Calculated properties

RPBE ΔSCF on r2SCAN+rVV10 geometries gives a surface Ta atom (bonded to 5 N and H; 0.7 Å below the adsorbate-free surface's top heavy atom) beside intact adsorbed Ta(NMe2)5 on bare cubic TaN(100), distorted (coverage 0.65 per nm²) (remark: its lab check passed, but had no case like this; the thin slab distorts; the surface is metastable, as it has a lower form; partly dissociated, with a bond stretched by over 18%; the slab is probably too thin, so it may be 0.4 eV off) a Ta 4f7/2 binding energy shift relative to the substrate peak of -0.13 eV.